Simulation summary

intermetallic Rh7Ir5 (Cmmm)
functional: r2SCAN
N_4d(EF) of Rh in states/(eV·Rh atom): 1.09
N_5d(EF) of Ir in states/(eV·Ir atom): 0.99

C12H18N6O (C2/c)
functional: HSE06
theoretical VBM–CBM gap: 3.9 eV

scandium zirconium silver oxide Sc2ZrAgO (P4/mmm)
functional: r2SCAN
wavelength of the reflectance dip: 580 nm
reflectivity at the dip: 49 %

intermetallic MgW2Rh9 (P4/mmm)
functional: r2SCAN
K0: 253 GPa

LaScSi4 (Pbam)
functional: r2SCAN
formation energy per atom: -0.6 eV per atom

WSF4 (Pca2_1)
functional: r²SCAN+U+rVV10
avg. Bader charge (W): 2.94 e
avg. Bader charge (S): -0.38 e
avg. Bader charge (F): -0.64 e

Ca2YRh9 (R-3m)
functional: r2SCAN
N_3d(EF) of Ca in states/(eV·Ca atom): 0.14
N_4d(EF) of Y in states/(eV·Y atom): 0.32
N_4d(EF) of Rh in states/(eV·Rh atom): 1.03

Tl4UTe5 (I4/m)
functional: r²SCAN+rVV10
U–Te nearest-neighbor distance: 3.06 Å
Tl–Te nearest-neighbor distance: 3.13 Å

barium bismuth oxide Ba2BiO4 (P1)
functional: r2SCAN
elastic stiffness C44: 38.5 GPa
elastic stiffness C55: 38.9 GPa
elastic stiffness C66: 53.7 GPa
elastic stiffness C14: 0.5 GPa
elastic stiffness C15: 0.0 GPa
elastic stiffness C16: 0.6 GPa

Mo2(PO4)3 (P-1)
functional: r²SCAN+U
VB1–VB2 splitting in the spin channel of the VBM: 0.00 eV

CaMgGeCl6 (P4_2nm)
functional: HSE06
theoretical direct gap Eg^dir: 4.78 eV
theoretical band gap in the presence of spin-orbit coupling: 4.70 eV

Na2RuO3 (C2/m)
functional: r²SCAN shifted to the HSE06 gap
refractive index (589 nm, nearly ⊥ ab plane): 2.12
refractive index nb at 589 nm: 2.84
index of refraction at 589 nm along a principal axis tilted 7° from a: 4.52

La2GeAt2 (R-3m)
functional: r²SCAN+rVV10
cell volume per atom: 39 Å^3/atom

potassium indium iodide K3In2I5 (C2/m)
functional: r²SCAN+SOC
r2SCAN Eg w/ SOC: 2.57 eV

Sc3Zr2 (R-3m)
functional: r2SCAN
cell volume per atom: 24 Å^3/atom

strontium gold germanide Sr2Au6Ge3 (P-62m)
functional: r2SCAN
plasma frequency ωp: 3.80 eV
Fermi velocity vF (rms): 5.35 ×10⁵ m/s
λ × ρ0: 20.5 ×10⁻¹⁶ Ω m²
min. plasma freq.: 3.17 eV
ωp,max: 4.82 eV
ρ0λ along the best axis: 13.8 ×10⁻¹⁶ Ω m²

intermetallic ScV4Ru5 (P4/mmm)
functional: r2SCAN
plasma frequency ωp: 3.39 eV
Fermi velocity vF (rms): 2.53 ×10⁵ m/s
λ × ρ0: 12.5 ×10⁻¹⁶ Ω m²
min. plasma freq.: 1.61 eV
ωp,max: 3.99 eV
ρ0λ along the best axis: 9.01 ×10⁻¹⁶ Ω m²

Er2CoSi2 (C2/m)
functional: r2SCAN
Er 5d electron count per atom (filled states): 2.2
Er 5d-band center vs. EF (occupied states): -2.46 eV
Co 3d electron count per atom (filled states): 7.9
Co 3d-band center vs. EF (occupied states): -1.93 eV
Si 3p electron count per atom (filled states): 3.0
Si 3p-band center vs. EF (occupied states): -2.93 eV

Ca3Fe3SbSi2O14 (P321)
functional: r²SCAN+U
mean Ca Bader volume: 12.7 Å^3
mean Fe Bader volume: 8.5 Å^3
mean Sb Bader volume: 8.9 Å^3
mean Si Bader volume: 2.9 Å^3
mean O Bader volume: 15.2 Å^3

FrH2Cl (Pmmn)
functional: r²SCAN+rVV10
theoretical direct gap Eg^dir: 5.60 eV
theoretical band gap in the presence of spin-orbit coupling: 5.36 eV
theoretical direct band gap with SOC: 5.47 eV

Y2Ru5Al9 (I4/mmm)
functional: r2SCAN
elastic shear modulus: 97.8 GPa
tensile modulus: 241 GPa
Poisson's ratio: 0.23
theoretical density: 6.11 g cm⁻³
bulk modulus −V(∂P/∂V): 149 GPa
universal elastic anisotropy index: 0.07

sodium copper mercury chloride Na2CuHgCl6 (P1)
functional: r²SCAN+U+rVV10
cell volume per atom: 24 Å^3/atom

TlAsH2Cl8 (P-1)
functional: r²SCAN+rVV10
Tl 6s electron count per atom (filled states): 1.0
centre of gravity of the occupied Tl 6s states with respect to the top of the valence band: -6.29 eV
Tl 6p electron count per atom (filled states): 1.3
As 4s electron count per atom (filled states): 2.0
centre of gravity of the occupied As 4s states with respect to the top of the valence band: -8.89 eV
As 4p electron count per atom (filled states): 2.2

Ir2Al5 (P63/mmc)
functional: r2SCAN
absorptive part of the interband relative permittivity at 0.5 eV: 14
absorptive part of the interband relative permittivity at 0.75 eV: 26
absorptive part of the interband relative permittivity at 1 eV: 47
absorptive part of the interband relative permittivity at 1.25 eV: 25
absorptive part of the interband relative permittivity at 1.5 eV: 18
absorptive part of the interband relative permittivity at 2 eV: 19

barium rhodium iridium antimonide Ba2Rh3IrSb4 (P-4m2)
functional: r2SCAN
Sb 5s electron count per atom (filled states): 1.6
Sb 5s-band center vs. EF (occupied states): -9.92 eV
Sb 5p electron count per atom (filled states): 3.5
Sb 5p-band center vs. EF (occupied states): -3.60 eV

barium palladium tin arsenide BaPd4SnAs2 (P4/mmm)
functional: r2SCAN
absorptive part of the interband relative permittivity at 0.5 eV: 46
absorptive part of the interband relative permittivity at 0.75 eV: 30
absorptive part of the interband relative permittivity at 1 eV: 37
absorptive part of the interband relative permittivity at 1.25 eV: 35
absorptive part of the interband relative permittivity at 1.5 eV: 17
absorptive part of the interband relative permittivity at 2 eV: 8.8

YMnNi2 (R-3m)
functional: r2SCAN
unscreened free-electron (Drude) plasma energy: 3.31 eV
energy of the lowest-lying plasmon: 13.10 eV
negative of the ratio of the real to the imaginary part of the permittivity at 633 nm: 0.19
opaque-surface solar absorptance α_sol: 40 %
visible transmittance T_vis at a film thickness of 10 nm: 24 %
mean imaginary dielectric constant ε₂ due to interband transitions at wavelengths of 800 to 2500 nm: 38

BaPu(PO4)2 (C2/m)
functional: r2SCAN
formation energy per atom: -3.0 eV per atom

indium neptunium bromide In2NpBr6 (P2_1/c)
functional: r²SCAN+rVV10
Np–Br nearest-neighbor distance: 2.76 Å
In–Br nearest-neighbor distance: 3.27 Å

Na2Li2MoO4 (P-1)
functional: r²SCAN+U
mean Na Bader volume: 8.8 Å^3
mean Li Bader volume: 2.9 Å^3
mean Mo Bader volume: 11.0 Å^3
mean O Bader volume: 17.0 Å^3

intermetallic ZrPt4 (Imma)
functional: r2SCAN
bulk resistivity times mean free path along the axis where the product is largest: 22.7 ×10⁻¹⁶ Ω m²

MnOF2 (P2_1/c)
functional: r²SCAN+U
formation energy per atom: -2.2 eV per atom